Relaxed structures from a DFT study of these cases:
- a Si dangling bond (backed by two O and one Si) with Sb in place of the Si near the interface of SiO2 on Si0.75Ge0.25(110) strained to Si
- a Si dangling bond (backed by two O and one Si) near the interface of SiO2 on Si0.75Ge0.25(110) strained to Si

They can include metastable forms and reference structures, such as a clean host or a free molecule. Learned potentials proposed many of the starting structures, and made any amorphous part.

A periodic cell (Ge24H5O73SbSi127), relaxed in r2SCAN:
230
Lattice="10.8886 0 0 0 11.5491 0 -0.1192 0.8476 31.2664" pbc="T T T"
Si 1.506 4.1 0.536
Si 1.494 0.328 0.614
Si 7.931 2.16 0.632
Si 7.966 6.08 0.633
Si 1.463 7.904 0.64
Si 2.859 6.039 0.679
Si 2.725 9.886 0.699
Si 6.625 0.216 0.841
Si 2.898 2.208 0.766
Si 6.683 4.135 0.833
Si 6.713 8.039 0.84
Si 8.074 9.941 0.799
Si 0.015 4.121 2.448
Si 0.002 0.304 2.5
Si 9.491 2.202 2.454
Si 9.494 6.026 2.463
Ge 0.013 7.954 2.561
Si 9.536 9.927 2.617
Si 4.026 6.051 2.712
Si 3.984 9.907 2.69
Si 5.344 0.249 2.774
Si 4.043 2.184 2.782
Ge 5.4 4.125 2.806
Ge 5.393 7.998 2.79
Si 1.233 0.271 4.538
Si 8.156 2.194 4.463
Si 1.28 4.159 4.483
Si 8.196 6.044 4.491
Si 6.779 0.29 4.611
Ge 2.609 2.2 4.64
Si 2.662 6.048 4.6
Si 1.292 7.944 4.604
Ge 2.638 9.902 4.631
Ge 8.18 9.905 4.598
Si 6.851 4.13 4.656
Si 6.819 7.947 4.668
Si 10.844 0.245 6.507
Ge 9.459 2.169 6.479
Ge 10.862 4.15 6.489
Si 4.073 6.042 6.502
Si 9.489 6.087 6.464
Si 10.856 7.979 6.545
Si 5.45 0.257 6.554
Ge 4.068 2.207 6.587
Si 5.463 4.144 6.552
Si 5.426 7.971 6.567
Si 4.073 9.898 6.559
Si 9.505 9.89 6.578
Ge 8.114 6.061 8.421
Ge 1.336 0.266 8.471
Si 6.78 0.264 8.485
Si 2.694 2.219 8.53
Si 8.116 2.188 8.466
Si 1.326 4.106 8.476
Si 6.764 4.101 8.492
Ge 2.709 6.049 8.471
Si 1.329 7.994 8.474
Si 6.739 8.005 8.523
Si 2.73 9.873 8.499
Si 8.136 9.897 8.495
Si 9.479 2.185 10.394
Si -0.023 4.084 10.405
Si 4.066 6.083 10.43
Ge 9.532 6.06 10.398
Si 0.007 8.016 10.429
Si 9.504 9.898 10.412
Ge 5.396 11.813 10.442
Si 10.844 11.817 10.438
Si 4.001 2.2 10.467
Ge 5.407 4.122 10.46
Si 5.42 7.985 10.479
Si 4.024 9.861 10.47
Si 8.126 2.189 12.326
Si 1.304 4.099 12.349
Si 2.664 2.185 12.396
Si 6.774 4.091 12.415
Ge 2.663 6.061 12.352
Ge 8.127 6.05 12.388
Si 1.294 8.017 12.408
Si 6.737 7.99 12.436
Si 2.693 9.898 12.42
Ge 8.155 9.896 12.387
Si 1.328 11.803 12.365
Si 6.768 11.832 12.398
Si 4.042 2.167 14.304
Ge 9.502 2.216 14.269
Si -0.001 4.147 14.3
Si 5.412 4.067 14.33
Ge 4.09 6.062 14.327
Si 9.517 6.058 14.317
Si 5.404 11.824 14.314
Si -0.04 7.978 14.361
Si 5.415 8.029 14.394
Si 4.021 9.918 14.389
Si 9.474 9.865 14.382
Ge 0.005 11.782 14.363
Si 1.456 4.092 16.151
Ge 8.051 6.041 16.201
Si 2.781 2.163 16.275
Ge 8.173 2.192 16.288
Si 6.703 4.088 16.28
Si 2.73 6.026 16.267
Si 8.049 9.908 16.257
Si 6.728 11.826 16.251
Ge 1.321 7.97 16.358
Si 6.671 8.011 16.395
Si 2.714 9.925 16.386
Si 1.349 11.848 16.353
Si 9.518 5.928 18.034
Si 0.188 4.177 18.065
Si 9.399 9.967 18.146
Si 4.11 2.177 18.24
Si 9.649 2.323 18.192
Si 3.995 6.003 18.234
Si 10.649 7.97 18.214
Si 5.446 11.79 18.222
Si 5.419 4.125 18.268
Si -0.045 11.805 18.277
Si 5.278 7.943 18.383
Si 3.988 9.971 18.405
H 3.173 2.147 19.403
O 8.634 2.774 19.416
O 8.639 5.527 19.386
O 1.046 4.296 19.479
O 3.007 6.05 19.549
O 6.473 11.722 19.515
O 6.4 4.146 19.603
O 8.556 10.071 19.578
O 0.81 11.549 19.66
O 6.121 7.675 19.8
O 3.093 10.264 19.768
Si 7.975 4.155 19.958
Si 1.895 5.295 20.45
Si 7.448 10.855 20.462
Si 1.764 10.658 20.63
Sb 10.688 7.901 20.832
O 0.963 6.367 21.192
O 1.103 9.31 21.203
Si 6.13 8.192 21.329
O 6.665 9.721 21.311
O 8.266 4.169 21.522
O 8.119 11.889 21.506
O 2.627 4.413 21.582
O 2.017 11.558 21.943
O 4.652 8.214 22
O 7.022 7.223 22.297
O 5.055 4.01 22.589
O 3.25 2.097 22.675
Si 3.461 3.698 22.733
Si 7.773 0.838 23.007
O 6.692 2.027 23.033
Si 8.767 4.609 22.974
O 9.215 6.175 23.051
Si 2.174 1.013 23.191
O 10.025 3.728 23.434
Si 8.115 7.285 23.511
Si 6.153 3.42 23.637
Si 4.472 8.344 23.606
O 9.141 1.257 23.733
O 0.807 1.746 23.668
O 8.448 8.877 23.679
O 7.087 11.18 23.8
O 7.441 4.37 23.888
O 3.233 9.29 23.971
H 0.416 9.642 24.129
Si 10.279 2.308 24.174
O 3.002 4.119 24.24
O 4.158 6.873 24.222
O 5.847 8.947 24.236
Si 7.256 9.725 24.43
O 2.718 11.76 24.489
O 0.825 9.913 24.953
Si 2.409 10.247 24.987
O 5.375 3.27 25.06
O 7.815 6.861 25.062
Si 3.925 3.822 25.551
O 10.14 2.549 25.778
Si 3.634 6.706 25.753
O 2.032 6.955 25.842
O 7.594 9.928 25.996
O 10.292 7.148 26.108
O 9.064 4.886 26.332
O 4.043 5.246 26.322
Si 8.817 6.484 26.289
O 3.25 2.707 26.489
O 2.874 10.029 26.524
H 6.67 12.264 26.493
O 4.392 7.859 26.585
Si 9.473 3.448 26.95
Si 0.814 7.061 26.898
Si 6.77 10.902 27.016
O 5.312 10.282 27.224
Si 4.077 9.276 27.3
O 8.143 2.799 27.621
O 8.148 7.051 27.643
O 1.38 1.327 27.78
Si 2.655 2.304 27.925
O 0.884 5.786 27.874
O 1.019 8.325 27.871
O 10.488 3.603 28.204
O 7.486 10.906 28.465
O 9.875 12.049 28.549
O 2.187 3.653 28.698
O 9.69 9.446 28.709
O 3.751 1.509 28.818
Si 0.804 4.49 28.806
O 7.401 4.958 28.925
O 3.846 8.874 28.855
Si 7.467 3.358 28.986
Si 7.436 6.557 28.997
Si 0.368 9.198 29.043
Si 0.551 12.141 28.953
O 5.941 2.853 29.072
O 5.926 7.146 29.086
O 1.123 10.632 29.119
Si 8.947 10.832 29.099
Si 4.804 2.077 29.904
Si 4.768 7.984 29.854
O 8.317 2.911 30.307
O 8.324 6.99 30.296
O 0.675 1.349 30.383
O 0.56 4.882 30.359
O 0.491 8.523 30.507
O 3.791 6.972 30.662
O 8.881 10.92 30.708
O 5.515 0.913 30.773
H 3.557 10.753 30.831
O 3.997 3.058 30.906
O 5.513 9.005 30.862
H 5.589 5.029 30.982

A periodic cell (Ge24H5O73SbSi127, charge +1, net moment 1 μB), relaxed in r2SCAN:
230
Lattice="10.8886 0 0 0 11.5491 0 -0.1192 0.8476 31.2664" pbc="T T T"
Si 1.509 4.095 0.536
Si 1.495 0.324 0.607
Si 7.936 2.158 0.622
Si 7.969 6.079 0.632
Si 1.465 7.9 0.644
Si 2.865 6.034 0.674
Si 2.728 9.881 0.695
Si 6.627 0.216 0.838
Si 2.904 2.202 0.762
Si 6.686 4.135 0.829
Si 6.713 8.039 0.839
Si 8.077 9.939 0.796
Si 9.494 2.202 2.448
Si 0.02 4.117 2.447
Si 0.007 0.3 2.498
Si 9.496 6.026 2.464
Ge 0.018 7.949 2.565
Si 9.538 9.926 2.615
Si 4.028 6.05 2.71
Si 3.984 9.907 2.687
Si 5.348 0.245 2.774
Si 4.044 2.183 2.781
Ge 5.406 4.12 2.803
Ge 5.397 7.994 2.792
Si 1.234 0.273 4.536
Si 8.16 2.189 4.456
Si 1.281 4.162 4.481
Si 8.201 6.04 4.489
Si 6.78 0.29 4.61
Ge 2.614 2.195 4.641
Si 2.668 6.044 4.599
Si 1.294 7.946 4.606
Ge 2.645 9.897 4.633
Ge 8.186 9.9 4.597
Si 6.853 4.131 4.657
Si 6.82 7.949 4.672
Si 10.85 0.239 6.507
Ge 9.46 2.173 6.475
Ge -0.021 4.144 6.488
Si 4.073 6.045 6.505
Si 9.49 6.09 6.464
Si 10.862 7.975 6.549
Si 5.455 0.253 6.555
Ge 4.069 2.209 6.589
Si 5.467 4.14 6.553
Si 5.432 7.967 6.572
Si 4.074 9.901 6.563
Si 9.505 9.891 6.579
Ge 8.121 6.056 8.423
Ge 1.334 0.272 8.475
Si 6.781 0.268 8.488
Si 2.699 2.215 8.533
Si 8.123 2.184 8.467
Si 1.326 4.11 8.478
Si 6.766 4.104 8.494
Ge 2.714 6.046 8.474
Si 1.328 7.998 8.482
Si 6.741 8.009 8.529
Si 2.733 9.87 8.503
Si 8.143 9.893 8.5
Si 9.479 2.189 10.398
Si -0.018 4.081 10.409
Si 4.067 6.088 10.436
Ge 9.532 6.064 10.406
Si 0.011 8.014 10.439
Si 9.502 9.902 10.422
Si -0.04 11.815 10.447
Ge 5.402 11.809 10.447
Si 4.002 2.204 10.473
Ge 5.413 4.119 10.464
Si 5.425 7.983 10.485
Si 4.022 9.867 10.477
Si 8.129 2.189 12.331
Si 2.669 2.183 12.403
Si 1.307 4.104 12.353
Si 6.772 4.097 12.424
Ge 8.13 6.05 12.394
Ge 2.671 6.06 12.359
Si 1.296 8.02 12.42
Si 6.735 7.996 12.446
Si 2.697 9.896 12.43
Ge 8.157 9.896 12.398
Si 1.328 11.808 12.375
Si 6.766 11.838 12.406
Si 4.041 2.171 14.315
Ge 9.505 2.224 14.272
Si 0.003 4.15 14.302
Si 5.413 4.067 14.342
Ge 4.088 6.066 14.341
Si 9.517 6.064 14.327
Si 5.407 11.823 14.323
Si -0.035 7.977 14.373
Si 5.417 8.028 14.406
Si 4.021 9.92 14.401
Si 9.476 9.868 14.393
Ge 0.007 11.783 14.374
Si 1.452 4.095 16.157
Ge 8.053 6.042 16.209
Si 6.745 11.835 16.247
Si 2.78 2.165 16.285
Ge 8.183 2.198 16.291
Si 6.703 4.093 16.292
Si 2.725 6.029 16.278
Si 8.052 9.905 16.267
Ge 1.312 7.974 16.381
Si 6.67 8.013 16.408
Si 2.712 9.926 16.394
Si 1.348 11.851 16.363
Si 9.516 5.928 18.049
Si 0.186 4.173 18.074
Si 4.114 2.177 18.246
Si 9.65 2.32 18.203
Si 3.987 6.008 18.249
Si 10.641 7.966 18.239
Si 9.396 9.964 18.164
Si 5.468 11.801 18.213
Si 5.414 4.128 18.282
Si -0.045 11.798 18.291
Si 5.272 7.947 18.396
Si 4.009 9.992 18.397
H 3.178 2.131 19.409
O 8.623 2.773 19.413
O 8.626 5.525 19.388
O 1.054 4.286 19.479
O 6.485 11.728 19.508
O 6.392 4.145 19.615
O 2.995 6.055 19.557
O 8.551 10.067 19.589
O 0.816 11.532 19.663
O 6.105 7.68 19.813
O 3.152 10.348 19.76
Si 7.969 4.152 19.968
Si 1.889 5.288 20.46
Si 7.444 10.858 20.473
Si 1.804 10.665 20.627
Sb 10.722 7.928 20.875
O 1.228 9.257 21.126
O 0.939 6.347 21.197
Si 6.108 8.202 21.343
O 6.65 9.729 21.314
O 8.273 4.163 21.527
O 8.115 11.894 21.511
O 2.625 4.406 21.585
O 2.018 11.558 21.944
O 4.628 8.232 22.007
O 6.996 7.228 22.31
O 5.049 4.016 22.594
O 3.252 2.092 22.684
Si 3.458 3.693 22.74
Si 7.769 0.848 23.013
O 6.685 2.035 23.032
Si 8.766 4.616 22.979
O 9.2 6.188 23.042
Si 2.167 1.011 23.195
O 10.028 3.747 23.449
Si 8.096 7.289 23.516
Si 6.149 3.426 23.64
Si 4.446 8.354 23.615
O 9.132 1.279 23.734
O 0.806 1.762 23.658
O 8.423 8.879 23.688
O 7.082 11.192 23.807
O 7.438 4.378 23.89
O 3.191 9.273 23.995
Si 10.281 2.317 24.173
O 2.997 4.119 24.246
O 4.153 6.876 24.229
O 5.819 8.968 24.241
Si 7.235 9.735 24.433
O 2.705 11.765 24.5
O 0.775 10.085 24.842
H 0.333 9.239 24.939
Si 2.376 10.258 24.991
O 5.374 3.277 25.066
O 7.821 6.86 25.072
Si 3.923 3.823 25.555
O 10.149 2.55 25.78
Si 3.637 6.708 25.76
O 2.031 6.966 25.86
O 7.574 9.93 26.002
O 10.306 7.176 26.111
O 9.101 4.9 26.344
O 4.033 5.246 26.331
Si 8.829 6.492 26.292
H 6.662 0.724 26.504
O 3.251 2.707 26.496
O 2.85 10.004 26.526
O 4.398 7.856 26.595
Si 9.481 3.447 26.948
Si 0.82 7.041 26.925
Si 6.754 10.908 27.02
O 5.291 10.298 27.231
Si 4.068 9.275 27.3
O 8.139 2.811 27.611
O 8.167 7.055 27.65
O 1.384 1.314 27.783
Si 2.657 2.294 27.927
O 0.875 5.762 27.885
O 1.012 8.31 27.894
O 10.485 3.58 28.217
O 7.475 10.902 28.47
O 9.871 12.043 28.546
O 2.185 3.635 28.715
O 9.683 9.442 28.714
O 3.753 1.5 28.823
Si 0.8 4.464 28.818
O 7.402 4.963 28.934
O 3.842 8.873 28.859
Si 7.469 3.363 28.979
Si 7.444 6.562 28.997
Si 0.547 12.135 28.952
O 5.944 2.854 29.074
O 5.935 7.153 29.089
Si 0.358 9.192 29.057
O 1.115 10.625 29.135
Si 8.939 10.83 29.094
Si 4.809 2.073 29.901
Si 4.769 7.985 29.85
O 8.319 2.912 30.302
O 8.33 6.994 30.301
O 0.668 1.344 30.385
O 0.555 4.869 30.369
O 0.478 8.518 30.523
O 3.797 6.968 30.662
O 8.88 10.922 30.707
O 5.519 0.908 30.773
H 3.564 10.75 30.83
O 4.007 3.053 30.911
O 5.507 9.002 30.869
H 5.587 5.028 30.984

A periodic cell (Ge24H5O73SbSi127, charge +2), relaxed in r2SCAN:
230
Lattice="10.8886 0 0 0 11.5491 0 -0.1192 0.8476 31.2664" pbc="T T T"
Si 1.508 4.091 0.527
Si 1.496 0.322 0.596
Si 7.939 2.152 0.614
Si 7.971 6.076 0.625
Si 1.466 7.898 0.634
Si 2.869 6.027 0.667
Si 2.731 9.876 0.685
Si 6.625 0.215 0.832
Si 2.908 2.198 0.753
Si 6.687 4.133 0.822
Si 6.712 8.039 0.832
Si 8.08 9.937 0.787
Si 9.494 2.2 2.441
Si 0.024 4.111 2.44
Si 0.012 0.294 2.491
Si 9.497 6.025 2.46
Ge 0.022 7.945 2.559
Si 9.538 9.925 2.609
Si 4.029 6.05 2.704
Si 3.982 9.906 2.68
Si 5.35 0.239 2.771
Si 4.043 2.183 2.776
Ge 5.412 4.113 2.797
Ge 5.402 7.989 2.79
Si 8.163 2.184 4.447
Si 1.234 0.273 4.529
Si 1.281 4.162 4.473
Si 8.205 6.036 4.483
Si 6.78 0.29 4.607
Ge 2.618 2.189 4.638
Si 2.672 6.039 4.594
Si 1.293 7.946 4.6
Ge 2.651 9.89 4.631
Ge 8.191 9.895 4.592
Si 6.853 4.131 4.655
Si 6.82 7.95 4.671
Si 10.855 0.232 6.503
Ge 9.459 2.174 6.469
Ge -0.017 4.137 6.482
Si 4.072 6.045 6.503
Si 9.49 6.092 6.461
Si -0.023 7.97 6.546
Si 5.459 0.248 6.553
Ge 4.069 2.21 6.587
Si 5.469 4.136 6.551
Si 5.435 7.962 6.572
Si 4.073 9.902 6.564
Si 9.505 9.892 6.578
Ge 8.126 6.051 8.42
Ge 1.331 0.275 8.475
Si 6.781 0.27 8.487
Si 2.703 2.211 8.532
Si 8.128 2.18 8.464
Si 1.325 4.113 8.476
Si 6.766 4.106 8.492
Ge 2.717 6.042 8.472
Si 1.326 8.001 8.484
Si 6.741 8.011 8.531
Si 2.734 9.867 8.504
Si 8.147 9.89 8.5
Si 9.478 2.192 10.398
Si -0.014 4.077 10.408
Si 4.066 6.091 10.436
Ge 9.53 6.067 10.409
Si 0.013 8.01 10.441
Si 9.5 9.905 10.427
Si -0.037 11.812 10.45
Ge 5.405 11.805 10.448
Si 4.001 2.207 10.474
Ge 5.417 4.115 10.463
Si 5.428 7.98 10.487
Si 4.019 9.871 10.481
Si 8.13 2.189 12.332
Si 2.673 2.179 12.407
Si 1.308 4.107 12.354
Si 6.769 4.101 12.428
Ge 8.129 6.049 12.394
Ge 2.674 6.057 12.36
Si 1.295 8.022 12.424
Si 2.699 9.894 12.436
Ge 8.157 9.895 12.402
Si 1.325 11.812 12.38
Si 6.763 11.844 12.411
Si 6.733 8.001 12.451
Si 4.039 2.175 14.323
Ge 9.501 2.23 14.274
Si 0.004 4.149 14.303
Si 5.413 4.066 14.347
Ge 4.085 6.069 14.347
Si 9.512 6.068 14.33
Si 5.408 11.82 14.33
Si -0.035 7.976 14.374
Si 5.419 8.026 14.411
Si 4.018 9.922 14.408
Si 9.474 9.873 14.401
Ge 0.008 11.784 14.381
Si 1.448 4.099 16.16
Ge 8.05 6.043 16.209
Si 2.78 2.166 16.294
Ge 8.183 2.199 16.294
Si 6.698 4.096 16.299
Si 2.723 6.03 16.281
Si 8.053 9.902 16.273
Si 6.745 11.838 16.253
Ge 1.307 7.98 16.389
Si 6.666 8.015 16.416
Si 2.711 9.928 16.4
Si 1.345 11.856 16.369
Si 0.184 4.173 18.081
Si 9.513 5.931 18.054
Si 9.645 2.322 18.21
Si 10.634 7.966 18.241
Si 9.395 9.968 18.174
Si 5.471 11.802 18.22
Si 4.111 2.178 18.256
Si 5.41 4.13 18.293
Si 3.981 6.012 18.256
Si -0.046 11.801 18.3
Si 5.269 7.949 18.405
Si 4.008 9.995 18.405
H 3.173 2.125 19.415
O 8.61 2.776 19.408
O 8.617 5.528 19.384
O 1.053 4.286 19.481
O 6.493 11.729 19.506
O 6.387 4.153 19.623
O 2.982 6.062 19.556
O 8.55 10.063 19.596
O 0.815 11.535 19.667
O 6.104 7.683 19.816
O 3.152 10.358 19.762
Si 7.964 4.157 19.975
Si 1.886 5.289 20.467
Si 7.444 10.86 20.481
Si 1.804 10.668 20.633
Sb 10.717 7.931 20.891
O 1.233 9.25 21.113
O 0.928 6.346 21.196
Si 6.104 8.204 21.35
O 6.644 9.732 21.314
O 8.285 4.166 21.527
O 8.118 11.896 21.512
O 2.628 4.411 21.586
O 4.622 8.234 22.006
O 2.013 11.554 21.952
O 6.993 7.229 22.31
O 5.051 4.017 22.592
O 3.253 2.092 22.674
Si 3.461 3.692 22.741
Si 7.773 0.852 23.015
O 6.691 2.041 23.027
Si 8.771 4.622 22.982
O 9.2 6.196 23.039
Si 2.17 1.015 23.198
O 10.032 3.754 23.453
Si 8.092 7.291 23.519
Si 6.152 3.429 23.639
Si 4.441 8.357 23.616
O 9.138 1.284 23.731
O 0.811 1.768 23.657
O 8.419 8.881 23.688
O 7.084 11.198 23.808
O 7.439 4.384 23.887
O 3.184 9.274 23.995
Si 10.286 2.321 24.173
O 2.999 4.115 24.246
O 4.153 6.878 24.227
O 5.815 8.974 24.236
Si 7.232 9.739 24.433
O 2.71 11.768 24.502
O 0.772 10.098 24.841
H 0.324 9.257 24.957
Si 2.374 10.262 24.992
O 5.378 3.278 25.065
O 7.819 6.86 25.073
Si 3.927 3.823 25.554
O 10.154 2.55 25.78
Si 3.639 6.707 25.758
O 2.033 6.964 25.858
O 7.567 9.931 26.003
O 10.307 7.175 26.108
O 9.101 4.899 26.342
O 4.036 5.246 26.329
Si 8.831 6.491 26.288
H 6.656 0.726 26.508
O 3.256 2.707 26.498
O 2.845 10.004 26.527
O 4.398 7.857 26.595
Si 9.483 3.447 26.944
Si 0.822 7.038 26.92
Si 6.748 10.909 27.021
O 5.286 10.3 27.239
Si 4.064 9.276 27.298
O 8.14 2.81 27.607
O 8.17 7.053 27.649
O 1.387 1.31 27.78
Si 2.658 2.292 27.924
O 0.877 5.762 27.884
O 1.012 8.308 27.89
O 10.483 3.577 28.217
O 7.472 10.902 28.471
O 9.872 12.041 28.54
O 2.184 3.63 28.718
O 9.681 9.438 28.717
O 3.751 1.497 28.825
Si 0.8 4.462 28.812
O 7.406 4.961 28.945
O 3.838 8.869 28.859
Si 0.547 12.131 28.944
Si 7.472 3.361 28.973
Si 7.446 6.561 28.992
O 5.949 2.85 29.076
O 5.937 7.15 29.089
Si 0.357 9.189 29.052
O 1.114 10.621 29.139
Si 8.938 10.83 29.088
Si 4.768 7.981 29.842
Si 4.811 2.069 29.895
O 8.323 2.907 30.299
O 8.33 6.999 30.3
O 0.666 1.34 30.38
O 0.554 4.865 30.366
O 0.479 8.51 30.519
O 3.799 6.962 30.659
O 8.882 10.927 30.703
O 5.517 0.903 30.773
H 3.572 10.75 30.825
O 4.015 3.051 30.913
O 5.503 8.996 30.87
H 5.583 5.021 30.982

A periodic cell (Ge24H5O73SbSi127), relaxed in r2SCAN:
230
Lattice="10.8886 0 0 0 11.5491 0 -0.1192 0.8476 31.2664" pbc="T T T"
Si 1.509 4.098 0.537
Si 1.493 0.327 0.609
Si 7.934 2.162 0.623
Si 7.967 6.082 0.63
Si 1.463 7.904 0.644
Si 2.862 6.04 0.673
Si 2.725 9.886 0.696
Si 6.629 0.218 0.835
Si 2.901 2.205 0.762
Si 6.684 4.137 0.827
Si 6.713 8.04 0.837
Si 8.075 9.941 0.796
Si 9.493 2.204 2.447
Si 0.017 4.122 2.446
Si 0.003 0.306 2.496
Si 9.495 6.027 2.461
Ge 0.015 7.954 2.563
Si 9.538 9.928 2.613
Si 4.027 6.051 2.707
Si 3.986 9.909 2.686
Si 5.347 0.25 2.768
Si 4.045 2.184 2.777
Ge 5.402 4.125 2.8
Ge 5.393 7.999 2.787
Si 1.235 0.273 4.534
Si 8.157 2.195 4.457
Si 1.282 4.161 4.481
Si 8.197 6.045 4.488
Si 6.781 0.291 4.606
Ge 2.611 2.201 4.635
Si 2.664 6.048 4.596
Si 1.295 7.946 4.603
Ge 2.64 9.904 4.627
Ge 8.181 9.906 4.594
Si 6.852 4.13 4.651
Si 6.821 7.948 4.665
Si 10.846 0.247 6.502
Si 5.452 0.259 6.549
Ge 9.461 2.171 6.473
Si 5.464 4.145 6.548
Ge -0.025 4.151 6.486
Si 4.075 6.043 6.499
Si 9.491 6.089 6.461
Si 10.857 7.981 6.543
Ge 4.07 2.209 6.583
Si 5.428 7.973 6.563
Si 4.075 9.9 6.555
Si 9.507 9.891 6.573
Ge 8.116 6.063 8.418
Ge 1.338 0.268 8.466
Si 6.783 0.266 8.48
Si 2.696 2.221 8.525
Si 8.118 2.19 8.461
Si 1.328 4.107 8.472
Si 6.766 4.103 8.487
Ge 2.711 6.05 8.468
Si 1.331 7.996 8.472
Si 6.741 8.006 8.519
Si 2.731 9.875 8.494
Si 8.138 9.899 8.491
Si 9.48 2.188 10.389
Si -0.021 4.087 10.4
Si 4.068 6.085 10.426
Ge 9.534 6.062 10.395
Si 0.009 8.018 10.427
Si 9.505 9.9 10.409
Ge 5.398 11.815 10.436
Si 10.846 11.82 10.434
Si 4.003 2.202 10.462
Ge 5.409 4.125 10.455
Si 5.422 7.987 10.475
Si 4.026 9.863 10.465
Si 8.127 2.192 12.32
Si 1.308 4.102 12.343
Ge 2.666 6.064 12.348
Si 2.666 2.187 12.39
Si 6.775 4.093 12.411
Ge 8.129 6.053 12.385
Si 1.296 8.019 12.405
Si 6.737 7.992 12.433
Si 2.696 9.9 12.415
Ge 8.156 9.898 12.384
Si 1.33 11.806 12.36
Si 6.769 11.834 12.392
Si 4.043 2.17 14.299
Ge 9.508 2.221 14.259
Si 5.412 4.069 14.326
Si 0.002 4.151 14.292
Ge 4.09 6.064 14.327
Si 9.519 6.062 14.314
Si 5.406 11.827 14.307
Si -0.037 7.98 14.359
Si 5.415 8.031 14.391
Si 4.022 9.919 14.384
Si 9.477 9.865 14.377
Ge 0.006 11.784 14.357
Si 1.454 4.094 16.145
Ge 8.054 6.044 16.198
Si 6.744 11.833 16.234
Si 2.78 2.165 16.269
Ge 8.182 2.199 16.278
Si 6.706 4.091 16.276
Si 2.727 6.03 16.265
Si 8.052 9.908 16.252
Si 1.348 11.849 16.347
Ge 1.316 7.972 16.363
Si 6.672 8.013 16.392
Si 2.712 9.927 16.379
Si 9.516 5.928 18.035
Si 0.186 4.175 18.059
Si 9.397 9.964 18.147
Si 4.114 2.178 18.229
Si 9.651 2.32 18.188
Si 3.991 6.006 18.234
Si 10.644 7.967 18.224
Si 5.465 11.801 18.199
Si 5.417 4.128 18.262
Si -0.044 11.8 18.274
Si 5.273 7.948 18.379
Si 4.008 9.99 18.382
H 3.183 2.137 19.396
O 8.632 2.771 19.41
O 8.633 5.524 19.383
O 1.051 4.288 19.47
O 6.477 11.727 19.503
O 6.396 4.142 19.599
O 3.005 6.049 19.551
O 8.551 10.071 19.577
O 0.816 11.537 19.651
O 6.104 7.68 19.804
O 3.149 10.34 19.751
Si 7.971 4.151 19.953
Si 1.891 5.289 20.446
Si 7.443 10.858 20.458
Si 1.801 10.667 20.611
Sb 10.722 7.927 20.849
O 1.215 9.268 21.127
O 0.949 6.352 21.188
Si 6.11 8.202 21.33
O 6.655 9.727 21.308
O 8.261 4.162 21.518
O 8.11 11.893 21.502
O 2.619 4.404 21.577
O 2.019 11.562 21.931
O 4.63 8.233 22
O 6.993 7.228 22.304
O 5.045 4.016 22.587
O 3.25 2.093 22.685
Si 3.453 3.694 22.731
Si 7.765 0.846 23.002
O 6.679 2.032 23.027
Si 8.759 4.614 22.967
O 9.197 6.184 23.036
Si 2.162 1.01 23.184
O 10.021 3.743 23.436
Si 8.097 7.288 23.506
Si 6.145 3.425 23.632
Si 4.447 8.354 23.606
O 9.127 1.277 23.727
O 0.8 1.76 23.651
O 8.424 8.878 23.68
O 7.079 11.191 23.8
O 7.434 4.375 23.884
O 3.192 9.272 23.988
Si 10.275 2.316 24.165
O 2.993 4.123 24.238
O 4.151 6.876 24.221
O 5.819 8.967 24.237
Si 7.235 9.733 24.425
O 2.698 11.762 24.491
O 0.774 10.078 24.838
H 0.336 9.23 24.931
Si 2.375 10.255 24.984
O 5.369 3.277 25.058
O 7.821 6.862 25.064
Si 3.917 3.824 25.547
O 10.143 2.553 25.771
Si 3.634 6.71 25.752
O 2.028 6.97 25.853
O 7.578 9.929 25.992
O 10.305 7.18 26.105
O 9.101 4.903 26.337
O 4.029 5.247 26.322
Si 8.827 6.495 26.287
H 6.668 0.722 26.494
O 3.245 2.707 26.486
O 2.852 10.004 26.518
O 4.397 7.857 26.585
Si 9.479 3.45 26.944
Si 0.818 7.043 26.92
Si 6.759 10.906 27.011
O 5.293 10.299 27.214
Si 4.07 9.276 27.293
O 8.137 2.813 27.606
O 8.163 7.059 27.643
O 1.382 1.318 27.778
Si 2.656 2.296 27.922
O 0.873 5.762 27.874
O 1.013 8.311 27.889
O 10.486 3.582 28.209
O 7.478 10.901 28.46
O 9.871 12.046 28.542
O 2.186 3.641 28.702
O 9.685 9.445 28.701
O 3.756 1.504 28.812
Si 0.8 4.467 28.815
O 7.399 4.965 28.916
O 3.846 8.876 28.85
Si 0.546 12.138 28.95
Si 7.465 3.366 28.976
Si 7.441 6.564 28.994
O 5.939 2.859 29.063
O 5.932 7.156 29.079
Si 0.359 9.195 29.054
O 1.117 10.628 29.12
Si 8.94 10.831 29.092
Si 4.77 7.988 29.849
Si 4.807 2.077 29.897
O 8.315 2.917 30.295
O 8.328 6.992 30.294
O 0.67 1.347 30.379
O 0.557 4.874 30.362
O 0.476 8.525 30.518
O 3.793 6.974 30.655
O 8.879 10.917 30.701
O 5.522 0.914 30.764
H 3.555 10.752 30.826
O 3.998 3.056 30.9
O 5.512 9.008 30.859
H 5.591 5.032 30.976
